Computed values

Calculations on a Ga atom (bonded to 4 O; 3.47 Å from the defect) at an O vacancy holding one H (charge +1; as H on metal; the missing O was bonded to 1 In, 1 Ga and 2 Zn; nearest metals Ga at 1.9 Å, Zn at 2.0 Å, In at 2.1 Å, Zn at 2.6 Å and Ga at 3.5 Å) in amorphous InGaZnO4 (cooled at 270 K/ps) with HSE06 on r²SCAN geometries (remark: such values missed their lab check; a learned potential made the glass) yield a quadrupole coupling C_Q of ⁷¹Ga of 19.9 MHz. Calculations on O-vacancy defect in an a-In-Zn-O film composition of In:Zn = 1:2 (atomic) (156-atom model no. 1) with HSE06 (remark: a learned potential made the glass; not checked against measurements; the RPA puts such levels lower in energy) yield a transition level below conduction band (+2/0, between each charge's most stable site) of -0.49 eV. With ωB97M-V/SMD//B3LYP-D4 with 12 explicit outer waters, we obtain for the aqueous equilibrium [Cr(H2O)6]³⁺ + C2H8N2 ⇌ [Cr(C2H8N2)(H2O)4]³⁺ + 2 H2O (ligand, in any protonation state: ethylenediamine) (remark: this method missed its lab check; the method's mean absolute error on like measurements is 1.8 log units; a structure keeps a stray imaginary mode) a log10 of the binding constant at 25 °C of 11.1 and a standard Gibbs energy of reaction at 25 °C of -63.2 kJ/mol. Calculations on a freestanding 1.21 nm (110) film of Rh (No. 225) (slab of 9 atomic layers, ordered O adlayer (9.8 atoms/nm²) on the top surface, 300 K, transport along [1-10]) with PBEsol on rescaled r²SCAN geometries (remark: not checked against measurements; functionals differ widely on its moments) yield a ballistic conductance per width of 24.4 G₀/nm, a ballistic conductance per cross-sectional area of 1.58 ×10¹⁵ S/m², a ratio to the bulk's ballistic conductance per area of 0.677, a ratio to the bulk's conductivity (at the same constant relaxation time) of 0.449 and a ratio to the clean film's ballistic conductance (along the same crystal direction) of 0.897. With DD-PBE0 on HSE06 geometries, we obtain for interstitial C (C<sub>i</sub>) in 4H-SiC (No. 186) (4H polytype, charge 0, spin 1, about Cs symmetry, nucleus: Si with 4 C at 1.78 to 1.89 Å, 2.64 Å from the atom with the most spin) a net spin on the atom (in its Voronoi cell) of 0.056 electrons. With ωB97X-D3(BJ), we obtain for gaseous OsO2 (name: osmium dioxide) a zero-point energy of 0.144 eV. Calculations on the scission of the boron–fluorine bond of the anion [B(OH)<sub>2</sub>F-F]⁻ by aqueous OH⁻ (dissociative mechanism, 3 additional explicit waters, etchant concentration 1 mol/L) with ωB97M-V/SMD//B3LYP-D4 (remark: this method missed its lab check; continuum solvation is poor at so high a charge) yield an electronic energy of the reactant complex relative to the separated reactants of -33.4 kJ/mol, an electronic energy of the first transition state relative to the separated reactants (B-F breaks) of 1.1 kJ/mol, an electronic energy of the intermediate relative to the separated reactants (with the bond broken and nothing in its place) of -38.0 kJ/mol, an electronic energy of the second transition state relative to the separated reactants (B-O forms and H transfer) of 4.2 kJ/mol and an electronic energy of the product complex relative to the separated reactants of -73.5 kJ/mol. With r2SCAN, we obtain for the Σ5 (210)[001] symmetric tilt grain boundary in diamond-cubic Si a shortest Si-Si distance of 2.32 Å. Calculations on a C atom (bonded to 3 H, N and Hf) of intact adsorbed Hf(NEtMe)4 on hydroxyl-covered monoclinic HfO<sub>2</sub>(-111) with OH densities of 2.3 nm⁻² (terminal) and 2.3 nm⁻² (bridging) (adsorption density 0.76 nm⁻²) with r²SCAN on r²SCAN+rVV10 geometries yield a Bader charge of C (ground state) of 0.24 e, a Bader charge of C (with the core hole, counting its charge) of -0.87 e and an adsorbate's gain of Bader electrons with the core hole (which overstates the charge transfer) of 0.16. Calculations on adsorbed CHNH on Al-terminated Al<sub>3</sub>Ti(110) with RPBE//rev-vdW-DF2 (remark: the same calculation in rev-vdW-DF2 missed its lab check) yield a formation energy (against CH4(g), NH3(g) and H2(g)) of 2.07 eV. With r²SCAN+rVV10, we obtain for a freestanding (101)-oriented Hf<sub>0.5</sub>Zr<sub>0.5</sub>O<sub>2</sub> thin film 8 cation layers thick, cut from the ferroelectric orthorhombic Pca2_1 phase (c as the polar axis, Hf layers alternating with Zr layers, 37 Å² surface cell with 4 H<sub>2</sub>O added to each side and 1 H⁺ removed from the positive side and placed on the negative side) (remark: not checked against measurements) a mean bond length in cation layer 7 (counted from the polarization's positive face) of 2.139 Å and a mean bond length in cation layer 8 (counted from the polarization's positive face) of 2.137 Å. Calculations on diffusion of subsurface O toward the Al/Ir-terminated IrAl(110) surface (O adlayer at 9.8 at./nm² (5 at./cell), only the most weakly held atom starting below the surface, from its energetically preferred site within a depth of 2.15 Å to its preferred surface site) with BEEF-vdW on rescaled rev-vdW-DF2 geometries (remark: not checked against measurements; the saddle leads to a state with another adatom moved) yield an overall barrier (without zero-point energy) of 0.22 eV.